DFT results

We ran hybrid DFT (HSE06) on terbium sesquiselenide (space group Fddd) (remark: 4f levels left out) and found that its calculated lowest direct bandgap is 2.10 eV.
When LiBiSe2 (space group R-3m) is calculated with r2SCAN+rVV10, the calculated lowest direct bandgap is 1.33 eV.
We ran r2SCAN+U on Al3VO6 (space group C2) and found that its calculated lowest direct bandgap is 1.80 eV.
When AgAl5S8 (space group R-3m) is calculated with hybrid DFT (HSE06), the calculated lowest direct bandgap is 2.13 eV and the calculated band gap with SOC is 2.11 eV.
We ran DFT (PBEsol) on copper(II) bisulfate (space group P21/c) and found that its calculated lowest direct bandgap is 0.73 eV.
When NaTiS4 (space group C2/c) is calculated with r2SCAN+rVV10, the calculated lowest direct bandgap is 0.75 eV.
When Hf5O9S (space group P21/c) is calculated with hybrid DFT (HSE06), the calculated lowest direct bandgap is 2.15 eV.
We ran hybrid DFT (HSE06) on AgTaO3 (space group R-3) and found that its calculated lowest direct bandgap is 3.95 eV, its calculated band gap with SOC is 3.85 eV, its theoretical density is 8.09 g/cm3 and its decomposition energy (negative if stable) is 7 meV/atom. In the lab, AgTaO3 (perovskite type) shows a density of 9.244 g/cm³ (X-ray cell volume).
We ran hybrid DFT (HSE06) on Ca2Hf7O16 (space group P-31c) and found that its calculated lowest direct bandgap is 5.89 eV and its calculated band gap with SOC is 5.90 eV.
When HgIn4Se3 (space group Pmn21) is calculated with hybrid DFT (HSE06), the calculated lowest direct bandgap is 0.26 eV and the calculated band gap with SOC is 0.16 eV.
We ran hybrid DFT (HSE06) on ZnBeSi2N4 (space group I-4) and found that its calculated lowest direct bandgap is 4.97 eV, its theoretical density is 4.18 g/cm3 and its decomposition energy (negative if stable) is 58 meV/atom.
We ran hybrid DFT (HSE06) on InGaSb2 (space group Pna21) and found that its calculated lowest direct bandgap is 0.59 eV and its calculated band gap with SOC is 0.33 eV. In the lab, Ga0.5In0.5Sb (alloy, F-43m) shows a band gap of 0.43 eV.